DFT results

With HSE06, we obtain for interstitial O near the interface of amorphous SiO2 on amorphous InGaZnO4 (model 2) (4.0 Å into the amorphous InGaZnO4 from interface 2, bonded to 2 In + 1 Zn at charge +2, bonded to 2 In + 1 Zn at charge -2) (remark: one site in one model; a metastable level; the defect moves or rebonds away from this site; not converged with the cell's size; its depth differs with its charge; this method missed its lab check) a Fermi level above the amorphous InGaZnO4 VBM at which charge states -1 and -2 have equal formation energy of 1.48 eV, an EC − Et (-1/-2, a-InGaZnO4) of 1.15 eV, a Fermi level above the amorphous SiO2 VBM at which charge states -1 and -2 have equal formation energy of 2.21 eV and an EC − Et (-1/-2, a-SiO2) of 5.26 eV.
With HSE06, we obtain for substitutional Sn on an Ga site near the amorphous HfO2/amorphous InGaZnO4 interface (d_int = 1.2 Å (in a-InGaZnO4, from interface #1)) (remark: one site in one model; a metastable level; the glass itself may hold the carrier; includes a wider rearrangement of the stack; this method missed its lab check) a Fermi level above the amorphous InGaZnO4 VBM at which charge states 0 and -1 have equal formation energy of 2.34 eV.
Calculations on substitutional Zn on an Al site near the amorphous Al2O3/amorphous InGaZnO4 interface (2.0 Å from interface 2 in a-Al2O3, coordinated by 4 O) with r2SCAN (remark: one site in one model; a metastable level in HSE06; the glass itself may hold the carrier; the same calculation in HSE06 missed its lab check) yield a Fermi level above the amorphous InGaZnO4 VBM at which charge states 0 and -1 have equal formation energy of 0.24 eV.